Formula & Space group & System & Functional & Remark & Result \\
\hline
InGa2As3 & Imm2 & +1% biaxial strain in the (010) plane & rev-vdW-DF2 & doubtful: the pseudopotential, basis or grid may have caused an error & lowest zone-center optical phonon frequency (negative if imaginary) -37.17 cm⁻¹ \\
TiSiO4 & Cmmm & -1% biaxial strain in the (001) plane & GGA-PBE & doubtful & lowest zone-center optical phonon frequency (negative if imaginary) 76.60 cm⁻¹; average electronic part of the relative permittivity 5.713 \\
ordered Si$_{0.5}$Ge$_{0.5}$ & P3m1 & +0.75% uniaxial strain along [0001] & PET-OMat-S (machine-learned potential) & - & lowest zone-center optical phonon frequency (negative if imaginary) 47.24 cm⁻¹ \\
Tl3NSe3 & R3m & - & SevenNet-l3i5 (machine-learned potential) & - & lowest zone-center optical phonon frequency (negative if imaginary) -354.7 cm⁻¹ \\
Ga4AsN3 & P-43m & - & GGA-PBEsol & - & lowest zone-center optical phonon frequency (negative if imaginary) 128.2 cm⁻¹ \\
Hg3STe2 & P3m1 & +1.5% uniaxial strain along [0001] & Stillinger-Weber (force field) & - & lowest zone-center optical phonon frequency (negative if imaginary) 32.81 cm⁻¹ \\
WPI & - & two-dimensional crystal, -3% biaxial strain in its plane & GGA-PBE & - & lowest zone-center optical phonon frequency (negative if imaginary) 93.25 cm⁻¹ \\
MgZnSnO$_{4}$ & Imma & - & SevenNet-l3i5 (machine-learned potential) & - & lowest zone-center optical phonon frequency (negative if imaginary) 111.4 cm⁻¹ \\